Computed values

According to TASK, H_i near the interfaces of the Hf<sub>0.5</sub>Zr<sub>0.5</sub>O<sub>2</sub>/SiO<sub>2</sub>/Si(001) stack (2.3 Å into the amorphous Hf0.5Zr0.5O2 from interface 2, the first interface of SiO2 with Hf0.5Zr0.5O2, bonded to 1 O at charge +1, bonded to 2 Hf at charge -1) (remark: one site in one model; includes a wider rearrangement of the stack; the H stays a proton, with its electrons on the stack's own atoms; not converged with the cell's size; the same calculation in HSE06 missed its lab check) has an effective correlation energy U (charge 0) of -1.71 eV.
At the hybrid DFT (HSE06) level, Si_C near the nitrided SiO<sub>2</sub>/4H-SiC(11-20) interface (3.8 Å into the 4H-SiC from interface 2, at a site bonded to 4 Si) (remark: one site in one model; this method missed its lab check) shows an effective correlation energy U (charge +1) of 0.49 eV.
According to TASK, oxygen vacancy near the a-La<sub>2</sub>O<sub>3</sub>/a-SiO<sub>2</sub> interface (3.3 Å into the amorphous SiO2 from interface 1, at a site bonded to 2 Si) (remark: one site in one model; not converged with the cell's size; the same calculation in HSE06 missed its lab check) has an effective correlation energy U (charge -1) of -0.48 eV.
At the TASK level, Zn replacing Si near the interface of an amorphous SiO<sub>2</sub> layer on amorphous InGaZnO<sub>4</sub> (5.3 Å into the amorphous SiO2 from interface 1, at a site bonded to 4 O) (remark: one site in one model; involves a charge at which the stack's own anions bond to each other; the same calculation in HSE06 missed its lab check) shows an effective correlation energy U (charge -1) of 0.76 eV.
At the hybrid DFT (HSE06) level, Ga on As's site near the interface of Al2O3 on In0.5Ga0.5As(110) (9.1 Å into the In0.5Ga0.5As from interface 2, the lower (110) face of In0.5Ga0.5As against Al2O3, at a site bonded to 2 Ga + 2 In) (remark: one site in one model; this method missed its lab check) shows an effective correlation energy U (charge +1) of 0.15 eV, an effective correlation energy U (charge 0) of 0.52 eV and an effective correlation energy U (charge -1) of 0.09 eV.
At the HISS level, an interstitial O atom close to the interface between SiO<sub>2</sub> and Si(001) (model no. 3) (0.1 Å into the Si from interface 1, bonded to 2 Si at charge 0, bonded to 2 Si at charge -2) (remark: one site in one model; its rebonding leaves an atom further out short of a bond; the same calculation in HSE06 missed its lab check) shows an effective correlation energy U (charge -1) of -2.79 eV.
According to HISS, interstitial H near the interface of Al2O3 on Al0.25Ga0.75N(0001) (4.8 Å into the amorphous Al2O3 from interface 1, the Ga face, (0001), of Al0.25Ga0.75N against Al2O3, bonded to 1 O at charge +1, bonded to 1 Al at charge -1) (remark: one site in one model; the H stays a proton, with its electrons on the stack's own atoms; the same calculation in HSE06 missed its lab check) has an effective correlation energy U (charge 0) of -3.05 eV.
According to hybrid DFT (HSE06), an extra hydrogen atom in an interstitial position near the boundary between HfO<sub>2</sub>/SiO<sub>2</sub> and the (001) face of Si<sub>0.75</sub>Ge<sub>0.25</sub> strained to match silicon (1.4 Å into the amorphous SiO2 from interface 1, the upper (001) face of Si0.75Ge0.25 against SiO2, bonded to 2 Si at charge +1, bonded to 1 Si at charge -1) (remark: one site in one model; its rebonding leaves an atom further out short of a bond; its depth differs with its charge; this method missed its lab check) has an effective correlation energy U (charge 0) of 0.33 eV.
According to HISS, an O vacancy near the interface of SiO<sub>2</sub> on Si<sub>0.75</sub>Ge<sub>0.25</sub>(110) strained to Si (3.4 Å into the amorphous SiO2 from interface 2, at a site bonded to 2 Si) (remark: one site in one model; the carrier is trapped on other atoms nearby; its rebonding leaves an atom further out short of a bond; the same calculation in HSE06 missed its lab check) has an effective correlation energy U (charge +1) of -1.04 eV.
According to HISS, Nb replacing Hf near the interface of an amorphous HfO<sub>2</sub> layer on amorphous SiO<sub>2</sub> (0.2 Å into the amorphous HfO2 from interface 2, at a site bonded to 7 O) (remark: one site in one model; includes a wider rearrangement of the stack; not converged with the cell's size; the same calculation in HSE06 missed its lab check) has an effective correlation energy U (charge -2) of -0.51 eV and an effective correlation energy U (charge -3) of 1.53 eV.
At the TASK level, vacant Ga site near the interface of pseudomorphic Al<sub>0.5</sub>Ga<sub>0.5</sub>N on GaN(0001) (6.2 Å into the GaN from interface 1, the Ga face, (0001), of GaN against Al0.5Ga0.5N, at a site bonded to 4 N) (remark: one site in one model; the defect moves or rebonds away from this site; the same calculation in HSE06 missed its lab check) shows an effective correlation energy U (charge +3) of 0.83 eV.
At the DFT (r2SCAN) level, an O vacancy near the interface of SiO2 on GaN(1-100) (5.4 Å into the amorphous SiO2 from interface 1, at a site bonded to 2 Si) (remark: one site in one model; the same calculation in HSE06 missed its lab check) shows an effective correlation energy U (charge +1) of -1.23 eV.